{"formula": "ordered PbS0.5Se0.5 (100)", "sg": "Pmn21", "case": "4.3 Å film", "xc": "PBEsol", "average nearest-neighbor distance [Å]": 2.753, "film thickness t from the outermost nuclear positions [Å]": 2.158, "minimum interatomic distance [Å]": 2.704}
{"formula": "RuSe2 (100)", "sg": "Pnnm", "case": "12.3 Å film", "xc": "PBE", "average nearest-neighbor distance [Å]": 2.424, "film thickness t from the outermost nuclear positions [Å]": 11.79, "minimum interatomic distance [Å]": 2.353}
{"formula": "ordered FeSe0.5Te0.5 (11-20)", "sg": "P-6m2", "case": "4.0 Å film", "xc": "PBE", "average nearest-neighbor distance [Å]": 2.493, "film thickness t from the outermost nuclear positions [Å]": 3.075, "minimum interatomic distance [Å]": 2.416}
{"formula": "ordered In0.8Ga0.2P (11-20)", "sg": "R3m", "case": "8.2 Å film", "xc": "r2SCAN", "average nearest-neighbor distance [Å]": 2.472, "film thickness t from the outermost nuclear positions [Å]": 6.786, "minimum interatomic distance [Å]": 2.316}